Computed values

formula; symmetry; functional; result
In₄SnTe₄; Pa3̄, no. 205; r2SCAN+rVV10; "density ρ 5.93 g/cc; energy relative to the most stable decomposition products 16 meV atom⁻¹; E_coh per atom 3.05 eV atom⁻¹"
MnTi₃O₆; R3, no. 146; DFT (r2SCAN); "density ρ 4.65 g/cc; energy relative to the most stable decomposition products 20 meV atom⁻¹; E_coh per atom 6.41 eV atom⁻¹; electronic DOS g(EF) 0.22 per eV per atom"
BaPt₄Sb₆; R3̄, no. 148; r2SCAN+rVV10; "density ρ 10.10 g/cc; energy relative to the most stable decomposition products 25 meV atom⁻¹; E_coh per atom 4.64 eV atom⁻¹"
Ca₅Cu₂Ga₂As₄S₂; P6₃mc, no. 186; r2SCAN+rVV10; "density ρ 4.25 g/cc; energy relative to the most stable decomposition products 10 meV atom⁻¹; E_coh per atom 4.21 eV atom⁻¹"
Mn₁₃(As₃O₆)₄(OH)₁₄; P1̄, no. 2; r2SCAN+U+rVV10; "density ρ 3.63 g/cc; energy relative to the most stable decomposition products 2 meV atom⁻¹"
LuMnP; Pnma, no. 62; DFT (r2SCAN); "density ρ 8.73 g/cc; energy relative to the most stable decomposition products 152 meV atom⁻¹; E_coh per atom 4.69 eV atom⁻¹; electronic DOS g(EF) 0.21 per eV per atom"
perovskite ScRhO₃; -; DFT (r2SCAN); "density ρ 6.27 g/cc; energy relative to the most stable decomposition products 22 meV atom⁻¹; E_coh per atom 5.95 eV atom⁻¹"
Sc₇Te₁₀; P2₁/m, no. 11; r2SCAN+rVV10; "density ρ 5.30 g/cc; energy relative to the most stable decomposition products 43 meV atom⁻¹; E_coh per atom 4.61 eV atom⁻¹; electronic DOS g(EF) 0.19 per eV per atom"
Tm₈C₃S₆; P3̄1m, no. 162; DFT (r2SCAN); "density ρ 7.91 g/cc; energy relative to the most stable decomposition products 20 meV atom⁻¹"
Sc₁₂Zr₃N₁₆; Im3̄m, no. 229; DFT (r2SCAN); "density ρ 4.67 g/cc; E_coh per atom 6.64 eV atom⁻¹"
spinel Y₂CdSe₄; -; r2SCAN+rVV10; "density ρ 5.05 g/cc; energy relative to the most stable decomposition products 3 meV atom⁻¹; E_coh per atom 4.74 eV atom⁻¹"
W₃TcC₄; P6̄m2, no. 187; DFT (r2SCAN); "density ρ 14.12 g/cc; energy relative to the most stable decomposition products 24 meV atom⁻¹; E_coh per atom 7.70 eV atom⁻¹; electronic DOS g(EF) 0.21 per eV per atom"
YGe; Cmcm, no. 63; DFT (r2SCAN); "density ρ 5.46 g/cc; energy relative to the most stable decomposition products 60 meV atom⁻¹; E_coh per atom 4.92 eV atom⁻¹; electronic DOS g(EF) 0.35 per eV per atom"
Al₄Ge₃O₁₂; P2/m, no. 10; DFT (r2SCAN); "density ρ 4.68 g/cc; energy relative to the most stable decomposition products 20 meV atom⁻¹; E_coh per atom 5.76 eV atom⁻¹"
KLiPt₃Zn₂Ga₃; P4/nmm, no. 129; r2SCAN+rVV10; "density ρ 9.04 g/cc; energy relative to the most stable decomposition products 46 meV atom⁻¹; E_coh per atom 3.86 eV atom⁻¹; electronic DOS g(EF) 0.31 per eV per atom"
LiCa3ErO5; C2; DFT (r2SCAN); "density ρ 4.76 g/cc; energy relative to the most stable decomposition products 40 meV atom⁻¹"